{"compound": "LaPdAgSn2", "space_group": "P4/nmm", "system": "neutral interstitial H (H_i), supercell of 30 atoms", "method": "r²SCAN", "largest displacement of a host atom [Å]": 0.188}
{"compound": "ordered W0.1Mo0.9(110)", "space_group": "P4/mmm", "system": "8.9 Å thick film", "method": "r2SCAN+SOC", "remark": "doubtful", "DOS within ~0.2 eV of E_F [states/eV per atom]": 0.856}